Simulation summary

We ran r²SCAN on MgBe2P2 in P-3m1 and found that its electron Frohlich coupling is 0.529, its electron polaron binding is 27 meV, its electron polaron mass is 0.36 m_e, its hole Frohlich coupling is 0.711, its hole polaron binding is 36 meV and its hole polaron mass is 0.75 m_e.
We ran r²SCAN on NaLa2OsO6 in P21/c and found that its mean on site force constant (Na) is 92 N/m, its mean on site force constant (La) is 169 N/m, its mean on site force constant (Os) is 627 N/m and its mean on site force constant (O) is 175 N/m.
In the lab, Ca10O(PO4)6 (voelckerite (apatite group)) shows a refractive index of 1.633 (at 589 nm). When Ca10O(PO4)6 in P-6 is calculated with r²SCAN (remark: has imaginary modes), the electronic permittivity is 2.80, the refractive index is 1.67, the birefringence is 0.004, the reflectance below the gap is 0.064, the electronic polarisability is 47.5 Å³ per formula unit and the highest polar longitudinal frequency is 1127 cm-1.
When holes in ZnBeS2 in Pmc21 is calculated with HSE06 with spin–orbit coupling, the Seebeck coefficient at 600 K (doping 1e+18 per cm³) is 583 μV/K, the Seebeck coefficient at 600 K (doping 1e+19 per cm³) is 386 μV/K, the Seebeck coefficient at 600 K (doping 1e+20 per cm³) is 204 μV/K and the Seebeck coefficient at 600 K (doping 1e+21 per cm³) is 94 μV/K.
We ran r²SCAN on Bi2GeO5 in Cmc21 and found that its electronic permittivity is 4.84, its ionic permittivity is 27.8, its refractive index is 2.20, its birefringence is 0.089, its reflectance below the gap is 0.140 and its electronic polarisability is 15.7 Å³ per formula unit.
We ran r²SCAN on scheelite-type SrZnF4 and found that its mean phonon frequency (Sr) is 150 cm-1, its mean phonon frequency (Zn) is 184 cm-1 and its mean phonon frequency (F) is 265 cm-1.
We ran r²SCAN on Y5GaSe4 in I4/m and found that its resistivity rise at 300 K is 0.36 % per K, its resistivity at 77 K is 4.5 μΩ cm, its resistivity of 8nm wire along best of three axes at 300 K is 40 μΩ cm, its current weighted mean free path at 300 K is 8.3 nm, its Drude lifetime at 300 K is 12 fs and its electronic thermal conductivity by Wiedemann Franz at 300 K is 26 W/(m K).
We ran HSE06 with spin–orbit coupling on mobile electrons in gallaborane (GaH2(BH4)) in C2/c and found that its Seebeck coefficient at 600 K (doping 1e+18 per cm³) is -631 μV/K, its Seebeck coefficient at 600 K (doping 1e+19 per cm³) is -434 μV/K, its Seebeck coefficient at 600 K (doping 1e+20 per cm³) is -250 μV/K and its Seebeck coefficient at 600 K (doping 1e+21 per cm³) is -99 μV/K.
We ran r²SCAN on Bi1 F1 O3 Te1 in P21/m (remark: has imaginary modes; without LO-TO splitting) and found that its highest zone-center phonon is 802 cm⁻¹.
When p-type transport in Pd1 Ru1 Sb2 Zr2 in I-42d is calculated with r2SCAN with spin–orbit coupling (remark: The undoped crystal's own electrons and holes change the coefficient by 10 μV/K or more up to 10¹⁹ per cm³ at 900 K, and the second set's often at heavier doping and lower temperature too. Those values hang on the gap, and on giving electrons and holes the same relaxation time. HSE06 gives these bands a gap of 1.14 eV), the Seebeck coefficient at 900 K (doping 1e+18 per cm³) is 272 μV/K, the Seebeck coefficient at 900 K (doping 1e+19 per cm³) is 585 μV/K, the Seebeck coefficient at 900 K (doping 1e+20 per cm³) is 406 μV/K and the Seebeck coefficient at 900 K (doping 1e+21 per cm³) is 221 μV/K.
We ran r2SCAN+rVV10 on Ba4 I6 O1 in P63mc and found that its rms displacement along one axis at 0 K (Ba) is 0.043 Å, its rms displacement along one axis at 0 K (O) is 0.065 Å and its rms displacement along one axis at 0 K (I) is 0.048 Å.
When Fe1 Mo1 Si1 in F-43m is calculated with r²SCAN, the mean on site force constant (Mo) is 293 N/m, the mean on site force constant (Fe) is 291 N/m and the mean on site force constant (Si) is 195 N/m.
When Cu1 Pd2 Zn3 in P4/mmm is calculated with r²SCAN, the phonon energy below which half of the resistivity at 77 K lies is 11 meV.
When olivine-type NaSmGeO4 (at 600 K) is calculated with r²SCAN, the lattice thermal conductivity within one 100 nm grain (a) is 1.5 W/(m K), the lattice thermal conductivity within one 100 nm grain (b) is 2.0 W/(m K) and the lattice thermal conductivity within one 100 nm grain (c) is 1.5 W/(m K).
When Ag2 Mo3 O16 Te3 in C2 is calculated with r²SCAN, the mean electronic permittivity is 4.81.
We ran r2SCAN+rVV10 and r2SCAN on cotunnite (plumbous chloride) in Pnma and found that its hole Frohlich coupling is 7.44 and its mean longitudinal polar phonon is 23 meV.
When Al1 Mg1 O5 P1 in P21/c is calculated with r²SCAN, the nearest neighbours (P–O) is 1.53 Å, the nearest neighbours (Al–O) is 1.74 Å and the nearest neighbours (Mg–O) is 2.02 Å.
We ran r2SCAN+U on Na2Ni(SeO4)2·2H2O in P-1 and found that its vibrational free energy (50 K) is 122 meV/atom, its vibrational free energy (100 K) is 120 meV/atom, its vibrational free energy (200 K) is 112 meV/atom, its vibrational free energy (298 K) is 96 meV/atom, its vibrational free energy (600 K) is 20 meV/atom and its vibrational free energy (1000 K) is -131 meV/atom.
We ran r²SCAN on SrY2O4 in Pnma (at 600 K) and found that its median speed (heat carriers along the worst direction) is 2.4 km/s and its median lifetime (heat carriers along the worst direction) is 5.6 ps.
We ran r2SCAN+rVV10 on Ba1 Bi1 Li1 in P63/mmc (at 300 K) and found that its lattice thermal conductivity within one 100 nm grain (a) is 2.4 W/(m K), its lattice thermal conductivity within one 100 nm grain (b) is 2.4 W/(m K) and its lattice thermal conductivity within one 100 nm grain (c) is 2.0 W/(m K).
We ran r²SCAN on Au2 Ba1 O2 in I41/amd and found that its electronic permittivity is 5.90, its ionic permittivity is 12.9, its refractive index is 2.43, its birefringence is 0.016, its reflectance below the gap is 0.174 and its electronic polarisability is 14.2 Å³ per formula unit.
When p-type transport in PZT 25/75 (Pb4ZrTi3O12) in I4mm is calculated with r2SCAN with spin–orbit coupling, the Seebeck coefficient at 600 K (doping 1e+18 per cm³) is 586 μV/K, the Seebeck coefficient at 600 K (doping 1e+19 per cm³) is 389 μV/K, the Seebeck coefficient at 600 K (doping 1e+20 per cm³) is 199 μV/K and the Seebeck coefficient at 600 K (doping 1e+21 per cm³) is 62 μV/K.
We ran r2SCAN+U+rVV10 on Co(H2PO4)2·2H2O in P21/c and found that its rms displacement at 298 K (P, a) is 0.095 Å, its rms displacement at 298 K (P, b) is 0.089 Å, its rms displacement at 298 K (P, c) is 0.082 Å, its rms displacement at 298 K (O, a) is 0.121 Å, its rms displacement at 298 K (O, b) is 0.121 Å and its rms displacement at 298 K (O, c) is 0.112 Å.
We ran r²SCAN on Ba2 Cu3 O5 in Cmmm (at 600 K) and found that its median speed (heat carriers along the best direction) is 2.3 km/s and its median lifetime (heat carriers along the best direction) is 2.5 ps.